DFT results

When trigonal Ti7V2Sn2C8 (P3m1, #156) is calculated with r2SCAN (remark: the magnetic order is undecided), the maximum magnetic moment on an individual atom is 0.43 μ_B, the volume magnetization μ0M is 0.03 T, the absolute spin polarisation at the Fermi level is 43 % and the magnetic energy difference ΔE = E_other − EFM (lowest-energy other order) is 0.0 meV per magnetic atom.
We ran HSE06 on triclinic Sr8LaTa6O24 (P1, #1) (remark: the magnetic order is undecided) and found that its maximum magnetic moment on an individual atom is 0.16 μ_B and its volume magnetization μ0M is 0.02 T.
When monoclinic SrLaMnTaO6 (P21, #4) is calculated with r²SCAN+U, the maximum magnetic moment on an individual atom is 4.22 μ_B, the volume magnetization μ0M is 0.00 T and the magnetic energy difference ΔE = E_other − EFM (lowest-energy other order) is -4 meV per magnetic atom.
When orthorhombic ordered FeGa0.25Al0.75 (Cmmm, #65) is calculated with r2SCAN, the maximum magnetic moment on an individual atom is 2.51 μ_B, the volume magnetization μ0M is 0.00 T and the absolute spin polarisation at the Fermi level is 0.00 %.
We ran r2SCAN on cubic Co4Ga3Ge (Im-3m, #229) (remark: the magnetic order is undecided) and found that its maximum magnetic moment on an individual atom is 0.84 μ_B, its volume magnetization μ0M is 0.00 T, its absolute spin polarisation at the Fermi level is 0.00 % and its magnetic energy difference ΔE = E_other − EFM (lowest-energy other order) is -1 meV per magnetic atom.
We ran r2SCAN on trigonal TiTa6V12WS38 (P3, #143) (remark: the magnetic order is undecided) and found that its maximum magnetic moment on an individual atom is 1.53 μ_B, its volume magnetization μ0M is 0.19 T and its absolute spin polarisation at the Fermi level is 92 %.
When K2BaV2(PO4)4 (P-1) is calculated with r²SCAN+U (remark: the magnetic order is undecided), the maximum magnetic moment on an individual atom is 0.82 μ_B, the volume magnetization μ0M is 0.07 T and the magnetic energy difference ΔE = E_other − EFM (lowest-energy other order) is 0.0 meV per magnetic atom.
When orthorhombic Cr3Sn4Sb3O20 (Cmm2, #35) is calculated with r2SCAN, the maximum magnetic moment on an individual atom is 2.43 μ_B, the volume magnetization μ0M is 0.00 T and the magnetic energy difference ΔE = E_other − EFM (lowest-energy other order) is -2 meV per magnetic atom.
We ran r²SCAN+rVV10 on hexagonal Ba3VSe5 (P63/mcm, #193) (remark: the magnetic order is undecided) and found that its maximum magnetic moment on an individual atom is 2.11 μ_B, its volume magnetization μ0M is 0.11 T and its magnetic energy difference ΔE = E_other − EFM (lowest-energy other order) is 1 meV per magnetic atom.
We ran r2SCAN on tetragonal AcTiO3 (I4/mcm, #140) (remark: the magnetic order is undecided) and found that its maximum magnetic moment on an individual atom is 0.53 μ_B, its volume magnetization μ0M is 0.00 T, its absolute spin polarisation at the Fermi level is 0.00 % and its magnetic energy difference ΔE = E_other − EFM (lowest-energy other order) is -3 meV per magnetic atom.
We ran r2SCAN on hexagonal Mn2BiTe (P-6m2, #187) and found that its maximum magnetic moment on an individual atom is 4.27 μ_B, its volume magnetization μ0M is 0.00 T, its absolute spin polarisation at the Fermi level is 0.00 % and its magnetic energy difference ΔE = E_other − EFM (lowest-energy other order) is -14 meV per magnetic atom.
When orthorhombic La2CuAlO6 (Pmna, #53) is calculated with r2SCAN, the maximum magnetic moment on an individual atom is 0.81 μ_B, the volume magnetization μ0M is 0.00 T and the magnetic energy difference ΔE = E_other − EFM (lowest-energy other order) is -168 meV per magnetic atom.